Simulation summary

r²SCAN + a Boltzmann size-effect model run on Pt2CdZn (P4/mmm), averaged over orientations, single crystal with fully diffuse surfaces (remark: not checked against measurements; its bulk resistivity comes from a calculation that missed its lab check) finished: square-wire resistivity at 295 K (5 nm wide) = 25.9 μΩ cm, square-wire resistivity at 295 K (10 nm wide) = 14.9 μΩ cm, square-wire resistivity at 295 K (20 nm wide) = 9.20 μΩ cm, square-wire resistivity at 295 K (50 nm wide) = 5.69 μΩ cm
rev-vdW-DF2 run on Cr_Mo defect in a free-standing 2H-MoTe2 monolayer finished: most stable charge with Fermi level in mid gap = 0.00 e